First-principles data

Crystal & Case & Functional & Remark & ¹⁷O C_Q [MHz] \\
\hline
InGaZnO4 in a low-density amorphous state at 5.24 g/cm³ & O atom (bonded to 2 In and 1 Ga; 3.11 Å from the defect) at an O vacancy (charge 0; the missing O was bonded to 2 In and 2 Zn; nearest metals In at 1.5 Å, Zn at 2.3 Å, In at 2.3 Å, Zn at 3.3 Å and Ga at 3.4 Å) & HSE06 on r²SCAN geometries & such values missed their lab check; a learned potential made the glass & 5.44 \\